Calculated properties

[r2SCAN] monoclinic Sr3N2 [No. 12]: r2SCAN Eg w/o SOC = 1.14 eV